Relaxed structures from a DFT study of an N dangling bond (backed by two Si) near the interface of Si3N4 on Si(001)

They can include metastable forms and reference structures, such as a clean host or a free molecule. Learned potentials proposed many of the starting structures, and made any amorphous part.

A reaction's end (H20N72Si163), relaxed in r2SCAN:
255
Lattice="11.5491 0 0 0 11.5491 0 0.5542 0.4135 28.1478" pbc="T T T"
N 6.854 3.522 0.031
Si 6.56 8.946 0.043
N 11.401 5.012 0.1
N 6.551 10.635 0.117
H 0.1 5.979 0.271
N 4.03 3.922 0.483
N 4.152 0.214 0.569
Si 9.708 0.449 0.795
Si 9.926 4.54 0.991
Si 9.716 8.463 0.97
Si 2.471 3.447 1.155
Si 5.638 3.791 1.221
Si 2.545 11.509 1.235
Si 2.812 7.717 1.327
Si 5.642 11.409 1.409
Si 5.208 7.829 1.546
Si 9.965 2.355 2.223
Si 2.121 5.656 2.346
Si 9.767 6.382 2.375
Si 5.882 5.804 2.51
Si 9.628 10.199 2.483
Si 5.99 1.909 2.58
Si 2.161 9.63 2.576
Si 2.261 1.791 2.71
Si 5.714 9.674 2.928
Si 8.033 2.155 3.728
Si 0.181 6.052 3.702
Si 0.197 2.139 3.794
Si 7.87 6.046 3.772
Si 0.097 9.879 3.767
Si 3.963 5.768 3.889
Si 7.822 9.844 3.953
Si 4.142 1.924 4.057
Si 3.838 9.73 4.219
Si 0.179 4.104 5.11
Si 7.927 4.075 5.117
Si 0.165 7.923 5.142
Si 0.162 0.217 5.199
Si 7.891 0.265 5.228
Si 7.85 7.883 5.241
Si 4.044 3.923 5.301
Si 3.948 7.697 5.318
Si 4.003 0.117 5.495
Si 9.825 4.057 6.517
Si 9.806 0.176 6.604
Si 2.06 4.029 6.563
Si 6.018 4.029 6.56
Si 2.019 7.846 6.613
Si 5.929 7.837 6.599
Si 9.807 7.858 6.553
Si 2.011 0.199 6.69
Si 6.01 0.183 6.686
Si 9.81 2.15 7.917
Si 9.812 5.948 7.936
Si 5.976 2.146 7.98
Si 2.037 2.152 7.986
Si 2.053 5.931 7.957
Si 5.967 5.93 7.958
Si 2.066 9.765 7.976
Si 5.971 9.754 7.975
Si 9.804 9.766 7.953
Si 4.007 2.155 9.293
Si 7.909 2.151 9.317
Si 11.685 2.151 9.349
Si 7.886 5.949 9.311
Si 11.711 5.933 9.336
Si 4.008 5.957 9.283
Si 7.883 9.739 9.341
Si 4.018 9.775 9.305
Si 11.715 9.745 9.352
Si 4.017 0.186 10.593
Si 7.891 0.184 10.602
Si 11.716 0.176 10.625
Si 3.999 4.072 10.677
Si 7.882 4.068 10.713
Si 11.717 4.063 10.74
Si 4.015 7.847 10.696
Si 7.872 7.819 10.739
Si 11.727 7.818 10.745
Si 5.95 0.225 11.92
Si 2.105 0.207 11.955
Si 5.915 4.089 12.039
Si 9.799 11.674 11.965
Si 2.114 4.084 12.093
Si 9.799 4.076 12.089
Si 2.12 7.833 12.119
Si 5.918 7.831 12.098
Si 9.797 7.786 12.106
Si 2.149 2.108 13.348
Si 5.884 2.131 13.308
Si 9.811 2.063 13.263
Si 2.079 9.858 13.327
Si 5.979 9.873 13.275
Si 9.799 9.761 13.353
Si 2.144 5.935 13.598
Si 5.883 5.916 13.557
Si 9.806 5.922 13.592
Si 7.857 2.026 14.52
Si 11.733 2.031 14.59
Si 4.05 10.024 14.572
Si 7.865 9.741 14.675
Si 11.714 9.784 14.709
Si 4.029 2.2 14.786
Si 7.813 5.851 14.916
Si 11.768 5.931 14.984
Si 4.029 5.93 15.113
Si 7.857 11.727 15.913
Si 4.128 8.224 15.975
Si 11.656 11.732 16.014
Si 4.021 0.287 16.12
Si 7.872 3.747 16.068
Si 11.722 3.799 16.095
Si 7.775 7.868 16.147
Si 11.851 7.985 16.241
Si 3.999 3.814 16.568
H 9.617 9.79 17.125
Si 9.695 0.689 17.266
Si 9.8 3.163 17.279
Si 9.752 8.301 17.297
Si 2.37 8.689 17.398
Si 6.039 11.712 17.378
Si 2.005 11.797 17.398
Si 5.915 8.538 17.467
Si 6.178 3.228 17.632
Si 1.813 3.321 17.73
N 6.096 10.145 18.172
N 2.136 10.258 18.259
N 6.289 1.561 18.444
N 1.637 1.651 18.478
N 2.777 7.447 18.554
N 5.66 7.402 18.759
N 9.805 4.004 18.871
N 6.651 4.345 18.934
N 1.338 4.536 18.938
H 6.404 6.717 18.862
H 11.589 7.2 18.904
H 6.86 10.117 18.86
N 4.014 5.112 19.427
Si 4.184 6.844 19.417
N 11.161 9.892 19.415
Si 9.958 11.158 19.367
Si 1.361 7.347 19.545
Si 9.852 8.712 19.6
Si 8.224 4.078 19.669
Si 11.332 4.256 19.756
Si 1.266 10.158 19.79
Si 0.792 1.377 20.045
N 8.785 10.082 20.083
N 10.681 0.872 20.209
Si 6.409 1.703 20.205
Si 5.361 4.302 20.166
Si 2.471 4.903 20.265
H 10.055 1.65 20.384
N 7.816 2.633 20.612
N 1.648 8.744 20.558
N 5.079 2.707 20.665
N 0.507 2.933 20.653
N 1.742 6.34 20.82
H 6.21 8.915 20.792
N 1.6 11.546 20.805
H 3.995 10.247 20.873
N 9.307 7.771 20.977
N 8.392 5.056 21.087
N 4.16 7.167 21.194
N 10.951 5.071 21.269
N 5.99 0.603 21.507
Si 2.585 7.723 21.537
H 6.522 5.75 21.603
Si 8.373 9.253 21.567
N 6.649 9.352 21.601
N 5.776 5.07 21.652
Si 9.595 6.157 21.683
N 3.09 4.383 21.817
N 3.994 10.412 21.881
Si 11.248 3.488 22.04
Si 8.3 3.592 21.994
Si 4.878 1.823 22.145
Si 4.3 5.698 22.221
Si 2.657 11.483 22.23
Si 5.705 10.615 22.268
N 3.168 1.586 22.363
N 9.784 2.772 22.373
H 11.595 8.749 22.478
H 6.304 7.558 22.617
Si 2.502 3.115 22.836
H 11.024 11.554 22.796
H 6.631 7.123 23.12
N 11.306 7.963 23.05
N 2.413 8.073 23.122
N 0.819 3.042 23.213
N 8.954 9.533 23.218
N 9.279 6.412 23.424
N 8.002 3.801 23.712
N 5.438 2.038 23.812
Si 9.813 8.079 23.826
N 2.099 10.837 23.804
N 10.889 11.509 23.806
N 8.223 0.939 23.852
Si 9.112 2.405 23.898
N 4.239 5.933 23.933
Si 1.105 7.426 23.938
N 6.056 10.814 23.988
N 1.364 5.785 24.099
Si 9.223 11.073 24.173
H 4.43 7.903 24.256
Si 2.671 9.246 24.317
Si 6.586 0.88 24.434
N 3.077 3.526 24.379
H 0.605 5.267 24.532
Si 8.414 5.303 24.503
N 4.303 8.812 24.693
Si 11.99 2.737 24.835
Si 2.832 5.2 24.755
Si 0.796 11.532 24.771
N 7.066 6.236 24.972
N 10.283 2.499 25.069
Si 4.459 2.786 25.072
Si 5.502 5.616 25.054
N 1.405 8.433 25.329
Si 5.562 9.759 25.276
N 1.294 1.476 25.529
N 10.095 8.391 25.55
N 5.225 4.119 25.816
N 8.801 10.825 25.849
N 11.954 4.072 25.902
N 9.137 4.866 26.033
N 11.881 10.71 26.145
N 6.575 1.002 26.18
N 3.92 1.712 26.309
Si 10.321 3.696 26.264
N 6.986 8.818 26.284
Si 11.66 9.032 26.261
Si 8.816 9.213 26.354
N 2.81 5.334 26.497
Si 6.774 7.053 26.489
N 4.757 10.568 26.515
N 5.191 6.505 26.601
Si 2.304 1.704 26.938
Si 5.037 0.623 26.995
H 4.047 10.022 26.985
Si 7.999 11.93 27.023
Si 4.432 5.05 27.091
Si 1.416 4.563 27.163
H 10.296 3.23 27.647
Si 8.592 5.066 27.697
N 7.804 6.569 27.731
Si 11.994 11.069 27.824
N 9.034 1.319 27.892
N 2.058 3.168 27.94
H 2.985 8.317 28.044
N 11.602 9.24 28.028
N 2.034 11.872 27.994
H 7.738 2.965 28.116
H 8.392 7.297 28.122
N 8.843 9 28.066

A reaction's end (H20N72Si163), relaxed in HSE06:
255
Lattice="11.5491 0 0 0 11.5491 0 0.5542 0.4135 28.1478" pbc="T T T"
N 6.869 3.527 0.037
Si 6.555 8.938 0.031
N 11.412 5.003 0.113
N 6.546 10.625 0.12
H 0.096 5.976 0.265
N 4.044 3.937 0.47
N 4.154 0.215 0.574
Si 9.707 0.446 0.802
Si 9.924 4.546 0.983
Si 9.713 8.467 0.963
Si 2.49 3.457 1.147
Si 5.645 3.796 1.216
Si 2.547 11.515 1.238
Si 2.82 7.72 1.35
Si 5.641 11.403 1.411
Si 5.213 7.828 1.557
Si 9.962 2.36 2.219
Si 2.129 5.655 2.349
Si 9.772 6.386 2.373
Si 5.889 5.803 2.513
Si 9.632 10.199 2.484
Si 5.989 1.91 2.576
Si 2.17 9.637 2.587
Si 2.269 1.801 2.707
Si 5.717 9.674 2.934
Si 8.033 2.156 3.726
Si 0.186 6.052 3.702
Si 0.199 2.145 3.788
Si 7.878 6.049 3.774
Si 0.101 9.881 3.77
Si 3.969 5.77 3.89
Si 7.826 9.847 3.956
Si 4.147 1.928 4.059
Si 3.843 9.736 4.228
Si 0.18 4.107 5.111
Si 7.929 4.076 5.117
Si 0.168 7.923 5.143
Si 0.164 0.223 5.196
Si 7.894 0.268 5.229
Si 7.854 7.884 5.244
Si 4.047 3.926 5.304
Si 3.951 7.698 5.319
Si 4.006 0.123 5.501
Si 9.827 4.058 6.519
Si 9.809 0.179 6.604
Si 2.061 4.032 6.563
Si 6.021 4.032 6.562
Si 2.022 7.847 6.614
Si 5.931 7.838 6.601
Si 9.81 7.858 6.555
Si 2.011 0.204 6.692
Si 6.014 0.186 6.689
Si 9.81 2.151 7.919
Si 9.811 5.949 7.938
Si 5.978 2.149 7.982
Si 2.037 2.157 7.987
Si 2.052 5.933 7.96
Si 5.968 5.932 7.961
Si 2.066 9.768 7.977
Si 5.971 9.755 7.977
Si 9.805 9.767 7.954
Si 4.007 2.16 9.295
Si 7.909 2.153 9.32
Si 7.886 5.95 9.315
Si 11.71 5.934 9.339
Si 4.008 5.959 9.286
Si 7.883 9.74 9.343
Si 4.018 9.776 9.307
Si 11.685 2.154 9.351
Si 11.715 9.746 9.354
Si 4.015 0.19 10.592
Si 7.889 0.186 10.603
Si 11.714 0.178 10.625
Si 3.999 4.075 10.683
Si 7.88 4.069 10.718
Si 11.714 4.064 10.744
Si 4.014 7.847 10.7
Si 7.87 7.82 10.743
Si 11.725 7.819 10.749
Si 5.946 0.23 11.92
Si 2.103 0.208 11.954
Si 5.915 4.091 12.048
Si 9.797 11.678 11.966
Si 2.11 4.082 12.097
Si 9.796 4.077 12.095
Si 2.118 7.83 12.122
Si 5.916 7.831 12.103
Si 9.794 7.787 12.111
Si 5.881 2.131 13.314
Si 9.805 2.064 13.268
Si 2.074 9.858 13.325
Si 5.971 9.877 13.272
Si 2.143 2.104 13.351
Si 9.795 9.766 13.352
Si 2.14 5.93 13.603
Si 5.884 5.918 13.569
Si 9.801 5.922 13.598
Si 7.853 2.034 14.531
Si 11.726 2.028 14.594
Si 4.043 10.02 14.572
Si 7.857 9.758 14.668
Si 11.71 9.784 14.707
Si 4.022 2.19 14.789
Si 7.815 5.86 14.933
Si 11.762 5.926 14.99
Si 4.025 5.918 15.118
Si 7.847 11.734 15.922
Si 4.119 8.215 15.971
Si 11.645 11.729 16.017
Si 4.013 0.278 16.125
Si 7.864 3.745 16.09
Si 11.714 3.791 16.102
Si 7.782 7.902 16.141
Si 11.847 7.986 16.238
Si 3.992 3.796 16.573
H 9.679 9.865 17.082
Si 9.687 0.677 17.277
Si 9.797 3.139 17.289
Si 9.759 8.377 17.282
Si 2.358 8.68 17.396
Si 6.028 11.7 17.388
Si 1.992 11.786 17.4
Si 5.902 8.532 17.463
Si 6.164 3.197 17.653
Si 1.806 3.303 17.734
H 8.182 6.085 18.198
N 6.08 10.133 18.17
N 2.115 10.245 18.255
N 6.274 1.539 18.463
N 1.631 1.638 18.48
N 2.76 7.426 18.543
N 5.628 7.386 18.738
H 8.485 6.463 18.767
N 9.812 3.946 18.889
N 1.332 4.516 18.942
H 6.393 6.741 18.894
H 11.577 7.198 18.887
H 6.811 10.098 18.888
N 6.636 4.295 18.956
N 4.01 5.089 19.435
Si 4.164 6.823 19.407
N 11.146 9.896 19.435
Si 9.942 11.16 19.398
Si 1.35 7.331 19.535
Si 9.839 8.726 19.608
Si 8.224 4.047 19.675
Si 11.332 4.225 19.762
Si 1.258 10.149 19.788
Si 0.798 1.363 20.049
N 8.77 10.08 20.125
N 10.687 0.871 20.22
Si 6.412 1.687 20.223
Si 5.36 4.285 20.192
Si 2.465 4.888 20.265
H 10.07 1.65 20.417
N 1.636 8.727 20.545
N 7.822 2.612 20.627
N 5.097 2.693 20.709
N 0.525 2.918 20.668
N 1.737 6.329 20.814
N 1.609 11.531 20.804
H 4.007 10.241 20.888
N 9.307 7.757 20.973
H 6.138 8.668 21.044
N 8.396 5.038 21.086
N 4.15 7.16 21.182
N 10.951 5.052 21.268
N 5.996 0.562 21.513
Si 2.574 7.715 21.528
H 6.526 5.766 21.602
Si 8.365 9.217 21.595
N 5.777 5.092 21.661
Si 9.601 6.143 21.681
N 6.639 9.229 21.729
N 3.089 4.371 21.812
N 3.999 10.396 21.896
Si 11.255 3.478 22.048
Si 8.31 3.581 21.997
Si 4.887 1.786 22.166
Si 4.282 5.694 22.209
Si 2.66 11.471 22.233
Si 5.712 10.573 22.296
N 3.174 1.57 22.371
N 9.791 2.763 22.379
H 11.6 8.733 22.48
Si 2.507 3.103 22.836
H 11.022 11.575 22.81
N 11.309 7.947 23.047
N 2.41 8.072 23.115
N 0.826 3.043 23.223
N 8.979 9.536 23.225
N 9.281 6.416 23.412
N 8.008 3.8 23.706
N 5.444 2.021 23.822
Si 9.82 8.078 23.824
N 2.093 10.837 23.802
N 10.891 11.527 23.818
N 8.228 0.938 23.868
Si 9.116 2.405 23.904
N 4.222 5.938 23.915
Si 1.108 7.42 23.938
N 6.063 10.812 24.006
N 1.367 5.781 24.108
Si 9.232 11.073 24.183
H 4.425 7.92 24.253
Si 2.663 9.248 24.311
Si 6.593 0.871 24.449
N 3.085 3.517 24.377
H 0.611 5.267 24.549
Si 8.396 5.318 24.478
N 4.296 8.825 24.693
Si 11.995 2.743 24.845
Si 2.835 5.191 24.751
Si 0.801 11.54 24.775
N 7.043 6.282 24.892
Si 5.493 5.629 25.019
N 10.288 2.516 25.07
Si 4.468 2.781 25.072
N 1.4 8.437 25.32
Si 5.56 9.762 25.289
N 1.299 1.481 25.537
N 10.097 8.396 25.548
N 5.232 4.13 25.791
N 11.952 4.078 25.912
N 8.805 10.826 25.856
N 9.121 4.886 26.011
N 11.89 10.715 26.146
N 6.578 0.996 26.191
N 3.929 1.715 26.316
Si 10.31 3.722 26.253
N 6.982 8.827 26.283
Si 11.659 9.04 26.254
Si 6.77 7.061 26.445
Si 8.818 9.216 26.353
N 2.818 5.327 26.493
N 4.757 10.565 26.529
N 5.193 6.506 26.566
Si 2.313 1.707 26.944
Si 5.042 0.619 27.004
H 4.035 10.028 26.987
Si 8 11.924 27.035
Si 4.444 5.051 27.072
Si 1.425 4.561 27.169
H 10.245 3.24 27.634
Si 8.587 5.079 27.68
N 7.788 6.576 27.695
Si 11.994 11.072 27.825
N 9.03 1.311 27.907
N 2.073 3.171 27.943
N 11.595 9.249 28.02
N 2.033 11.877 28.001
H 7.761 2.974 28.13
H 8.382 7.309 28.07
H 2.993 8.319 28.069
N 8.838 8.99 28.061

A reaction's end (H20N72Si163), relaxed in HSE06:
255
Lattice="11.5491 0 0 0 11.5491 0 0.5542 0.4135 28.1478" pbc="T T T"
N 6.875 3.53 0.043
Si 6.569 8.942 0.036
N 11.419 5.007 0.111
N 6.56 10.629 0.13
H 0.101 5.981 0.264
N 4.052 3.946 0.469
N 4.163 0.221 0.581
Si 9.718 0.451 0.807
Si 9.933 4.548 0.984
Si 9.728 8.47 0.968
Si 2.498 3.465 1.147
Si 5.65 3.801 1.219
Si 2.556 11.521 1.243
Si 2.824 7.725 1.35
Si 5.649 11.407 1.417
Si 5.217 7.831 1.555
Si 9.968 2.363 2.223
Si 2.132 5.66 2.35
Si 9.778 6.387 2.374
Si 5.89 5.807 2.515
Si 9.637 10.202 2.487
Si 5.992 1.914 2.58
Si 2.172 9.641 2.587
Si 2.273 1.809 2.707
Si 5.718 9.674 2.937
Si 8.035 2.159 3.728
Si 0.188 6.053 3.704
Si 0.203 2.148 3.791
Si 7.879 6.051 3.772
Si 0.104 9.882 3.772
Si 3.969 5.772 3.89
Si 7.828 9.847 3.956
Si 4.148 1.93 4.061
Si 3.843 9.737 4.23
Si 0.178 4.109 5.112
Si 7.925 4.079 5.116
Si 0.166 7.925 5.144
Si 0.162 0.224 5.197
Si 7.891 0.269 5.228
Si 7.851 7.885 5.243
Si 4.044 3.928 5.304
Si 3.947 7.699 5.321
Si 4.002 0.124 5.501
Si 9.821 4.06 6.516
Si 9.804 0.18 6.602
Si 2.058 4.032 6.564
Si 6.016 4.033 6.561
Si 2.017 7.846 6.616
Si 5.927 7.838 6.601
Si 9.806 7.858 6.554
Si 2.007 0.203 6.692
Si 6.01 0.186 6.688
Si 9.799 2.153 7.913
Si 9.803 5.948 7.937
Si 5.968 2.149 7.98
Si 2.029 2.156 7.986
Si 2.044 5.931 7.962
Si 5.959 5.931 7.961
Si 2.058 9.768 7.976
Si 5.963 9.755 7.976
Si 9.797 9.768 7.951
Si 3.998 2.156 9.293
Si 7.898 2.152 9.315
Si 11.671 2.156 9.342
Si 7.877 5.948 9.313
Si 11.699 5.932 9.338
Si 3.998 5.957 9.287
Si 7.875 9.739 9.34
Si 4.009 9.774 9.306
Si 11.705 9.746 9.351
Si 4.002 0.187 10.592
Si 7.875 0.186 10.599
Si 11.695 0.182 10.615
Si 3.985 4.07 10.681
Si 7.867 4.066 10.715
Si 11.699 4.06 10.741
Si 4.001 7.846 10.699
Si 7.857 7.819 10.74
Si 11.711 7.818 10.745
Si 2.079 0.214 11.943
Si 5.934 0.224 11.92
Si 5.901 4.084 12.043
Si 9.782 11.676 11.96
Si 2.094 4.079 12.094
Si 9.782 4.069 12.092
Si 2.102 7.832 12.118
Si 5.903 7.828 12.101
Si 9.78 7.783 12.107
Si 5.869 2.125 13.314
Si 9.79 2.057 13.27
Si 9.774 9.764 13.344
Si 2.036 9.867 13.309
Si 5.954 9.872 13.275
Si 2.129 2.103 13.351
Si 2.119 5.929 13.595
Si 5.865 5.911 13.559
Si 9.785 5.914 13.591
Si 7.838 2.015 14.535
Si 4.005 10.041 14.542
Si 11.712 2.023 14.595
Si 7.846 9.743 14.671
Si 11.679 9.783 14.706
Si 4.011 2.191 14.788
Si 7.796 5.842 14.919
Si 11.742 5.924 14.985
Si 4.003 5.922 15.104
Si 4.057 8.233 15.921
Si 7.836 11.715 15.933
Si 11.628 11.725 16.019
Si 4.001 0.277 16.123
Si 7.856 3.736 16.083
Si 11.705 3.789 16.099
Si 7.756 7.872 16.133
Si 11.799 7.983 16.236
Si 3.984 3.799 16.571
H 9.59 9.807 17.143
Si 9.675 0.676 17.286
Si 9.787 3.148 17.289
Si 9.714 8.316 17.32
Si 5.846 8.528 17.382
Si 2.311 8.669 17.38
Si 6.013 11.683 17.397
Si 1.982 11.781 17.394
Si 6.165 3.198 17.652
Si 1.798 3.304 17.733
N 6.041 10.098 18.166
N 2.106 10.238 18.248
N 6.275 1.535 18.465
N 1.624 1.634 18.473
H 6.157 6.49 18.456
N 5.507 7.268 18.52
N 2.686 7.409 18.525
N 9.8 3.986 18.879
N 6.641 4.325 18.947
N 1.322 4.515 18.944
H 11.521 7.189 18.949
H 6.782 10.038 18.872
Si 4.104 6.795 19.35
N 3.989 5.063 19.428
N 11.149 9.885 19.423
Si 9.942 11.144 19.396
Si 1.312 7.331 19.56
Si 9.854 8.708 19.634
Si 8.224 4.069 19.681
Si 11.326 4.227 19.763
Si 1.26 10.147 19.786
Si 0.798 1.355 20.043
H 6.802 7.218 20.096
N 8.78 10.063 20.14
N 10.689 0.856 20.218
Si 6.421 1.69 20.224
Si 5.356 4.288 20.187
Si 2.451 4.878 20.271
H 10.072 1.631 20.428
H 7.44 7.013 20.408
N 7.825 2.63 20.623
N 1.63 8.729 20.557
N 5.103 2.693 20.703
N 0.517 2.909 20.66
N 1.747 6.33 20.823
N 1.619 11.531 20.8
H 4.039 10.257 20.887
N 9.389 7.774 21.034
N 8.425 5.045 21.099
N 4.165 7.163 21.134
H 6.131 8.62 21.182
N 10.973 5.045 21.279
N 6.016 0.573 21.522
Si 2.596 7.722 21.519
H 6.508 5.774 21.58
Si 8.391 9.222 21.623
N 5.777 5.081 21.661
Si 9.639 6.143 21.706
N 3.09 4.37 21.814
N 6.662 9.247 21.776
N 4.019 10.404 21.896
Si 11.265 3.467 22.049
Si 8.325 3.585 22
Si 4.902 1.795 22.169
Si 4.286 5.695 22.195
Si 2.674 11.473 22.23
Si 5.729 10.591 22.314
N 3.188 1.573 22.372
N 9.8 2.753 22.379
H 11.619 8.72 22.467
Si 2.519 3.102 22.841
H 11.035 11.577 22.819
N 11.339 7.957 23.069
N 2.442 8.074 23.111
N 0.838 3.036 23.222
N 9.005 9.545 23.25
N 9.311 6.416 23.433
N 8.025 3.806 23.71
N 5.459 2.034 23.826
Si 9.848 8.084 23.839
N 2.11 10.84 23.801
N 10.908 11.538 23.827
N 8.242 0.943 23.882
Si 9.129 2.409 23.91
N 4.236 5.941 23.905
Si 1.14 7.425 23.942
N 6.07 10.833 24.024
N 1.386 5.785 24.105
Si 9.251 11.082 24.2
H 4.451 7.929 24.253
Si 2.688 9.254 24.309
N 3.097 3.52 24.379
Si 6.606 0.885 24.462
H 0.626 5.275 24.544
Si 8.412 5.322 24.486
Si 2.852 5.194 24.749
N 4.32 8.834 24.692
Si 12.007 2.746 24.847
Si 0.82 11.544 24.777
N 7.058 6.288 24.893
Si 5.506 5.638 25.015
N 10.302 2.522 25.075
Si 4.48 2.788 25.076
N 1.431 8.441 25.325
Si 5.577 9.773 25.299
N 1.314 1.486 25.54
N 10.121 8.4 25.561
N 5.243 4.14 25.791
N 11.966 4.086 25.908
N 8.824 10.833 25.872
N 9.13 4.885 26.021
N 11.914 10.716 26.15
N 6.591 1.006 26.204
N 3.943 1.722 26.32
Si 10.326 3.727 26.258
N 6.999 8.834 26.288
Si 11.685 9.042 26.26
Si 6.783 7.068 26.445
Si 8.839 9.221 26.362
N 2.83 5.334 26.491
N 4.771 10.57 26.539
N 5.205 6.516 26.561
Si 2.325 1.714 26.947
Si 5.053 0.626 27.011
H 4.051 10.032 26.999
Si 8.012 11.932 27.046
Si 4.455 5.062 27.071
Si 1.436 4.569 27.166
H 10.274 3.245 27.64
Si 8.594 5.081 27.686
N 7.797 6.579 27.698
Si 12.008 11.077 27.828
N 9.041 1.322 27.916
N 2.082 3.179 27.943
N 11.612 9.255 28.026
N 2.045 11.886 28.004
H 7.769 2.977 28.137
H 8.391 7.311 28.074
H 2.997 8.323 28.069
N 8.851 8.992 28.069
